[DFT-PBEsol] β-silicon nitride, sulfur atom occupying a nitrogen lattice site (S(N)) (site 1 of 2), substitution level 1/16 (remark: doubtful): net spin magnetization integrated over the cell = 0.156 μ_B, maximum local spin moment = 0.010 μ_B
[DFT-r2SCAN] InAl5N6 (P3m1), C substituting for N (site 4 of 6), 16.7% C (remark: doubtful: the moment doesn't fit the electron count, so bands are partly filled on this k-mesh): net spin magnetization integrated over the cell = 0.781 μ_B, maximum local spin moment = 0.387 μ_B
[r2SCAN+rVV10] nickel orthotellurate (Ni3TeO6) (R3), niobium atom occupying a tellurium lattice site (Nb(Te)), substitution level 1/4 (remark: not the ground state): net spin magnetization integrated over the cell = 23 μ_B, maximum local spin moment = 1.649 μ_B
[DFT-PBEsol] calcite-type scandium borate, germanium atom occupying a boron lattice site (Ge(B)), substitution level 1/8: net spin magnetization integrated over the cell = 0.999 μ_B, maximum local spin moment = 0.330 μ_B
[DFT-PBEsol] Cd1 S5 Zn4 (Cm), neutral vacant zinc site (Va(Zn)) (site 4 of 4), calculated in a cell of 30 atoms (remark: doubtful): net spin magnetization integrated over the cell = 0.292 μ_B, maximum local spin moment = 0.037 μ_B
[DFT-PBEsol] RbMgBO3 (P63/mmc), Ge substituting for B, 1 in 6: net spin magnetization integrated over the cell = 1 μ_B, maximum local spin moment = 0.100 μ_B
[DFT-PBE] GaAlO3 (R32), N substituting for O (site 2 of 2), 16.7% N: net spin magnetization integrated over the cell = 1 μ_B, maximum local spin moment = 0.558 μ_B
[DFT-PBE] zinc telluride (ZnTe) (I-4m2), neutral vacant zinc site (Va(Zn)), (001)-oriented, in-plane biaxial strain of -1.2%, supercell size 32 atoms (remark: doubtful): net spin magnetization integrated over the cell = 0.495 μ_B, maximum local spin moment = 0.039 μ_B